Computed values

ordered GeSe0.75S0.25 (P-1), W interstitial defect, alloy with an ordered atomic arrangement | r2SCAN+rVV10 (remark: the spin is unsure; a lower state may be missing) | unpaired electron count at charge +4 2 | unpaired electron count at charge +3 3 | unpaired electron count at charge +2 2 | unpaired electron count at charge +1 1 | unpaired electron count at charge -2 0.0 | unpaired electron count at charge -3 1
rhombohedral BaTiO3, substitutional W impurity at the Ti site | r²SCAN (remark: the spin is unsure) | unpaired electron count at charge +2 0.0 | unpaired electron count at charge +1 1
alpha-Si3N4, substitutional Y impurity at the Si site, at the 6c position, 4 × N at ⟨d⟩ = 1.74 Å | r²SCAN (remark: the spin is unsure) | unpaired electron count at charge -3 0.0
CuAu-ordered Ga0.5Al0.5As, substitutional vanadium impurity at the Ga site, alloy with an ordered atomic arrangement | r²SCAN | unpaired electron count at charge 0 2 | unpaired electron count at charge -1 3 | V local moment for q = 0 (PAW sphere) 1.96 μB | V local moment for q = -1 (PAW sphere) 2.40 μB
Si2CN4 (Aea2), Ti interstitial defect | r²SCAN (remark: the spin is unsure; a lower state may be missing) | unpaired electron count at charge -3 1 | Ti local moment for q = +3 (PAW sphere) 0.92 μB | Ti local moment for q = +2 (PAW sphere) 1.59 μB | Ti local moment for q = +1 (PAW sphere) 0.88 μB | Ti local moment for q = -1 (PAW sphere) 0.46 μB | Ti local moment for q = -3 (PAW sphere) 0.25 μB
tetragonal PbTiO3 (P4mm), Sr on Ti's site | r²SCAN | unpaired electron count at charge -1 1 | unpaired electron count at charge -2 0.0
Ga7AlAs8 (F-43m), interstitial Cr, an ordered alloy | r²SCAN (remark: a lower state may be missing) | unpaired electron count at charge +1 5 | Cr local moment for q = +1 (PAW sphere) 3.58 μB
rhombohedral Bi2Se3, Mo interstitial defect | r2SCAN+rVV10 (remark: the spin is unsure; a lower state may be missing) | unpaired electron count at charge +3 3 | Mo local moment for q = +3 (PAW sphere) 2.39 μB